Calculated properties

crystal; space group; functional; bulk modulus [GPa]
C₆MoTa₅; C2/m; PET-OMat-S (machine-learned potential); 316
ordered Cd₀.₅Zn₀.₅O; Cmmm; DFT (PBE); 101
Al₄GeO₈; C2/m; rigid-ion Morse (force field); 201
ordered Si₀.₇₅Ge₀.₂₅; P-4m2; DFT (PBEsol); 88
ordered Hf₀.₅Ti₀.₅N; P-6m2; DFT (PBEsol); 281
ordered GaP₀.₂₅As₀.₅Sb₀.₂₅; P-42m; GFN1-xTB (tight binding); 60
ordered Si₁.₅Ge₁.₅N₄; C2; DFT (r2SCAN); 242
HfN₅NbTi₃; Imm2; MACE-MPA-0 (machine-learned potential); 256
MgSe₄Sr₃; Pm-3m; DFT (PBEsol); 48
ordered RbTa₀.₅Nb₀.₅O₃; I4mm; SevenNet-l3i5+D3(BJ) (machine-learned potential); 61
NbMoSe4; Pmma; PBE+D3(BJ); 56
HfMoAs2; Imm2; PET-OMAD-S (machine-learned potential); 159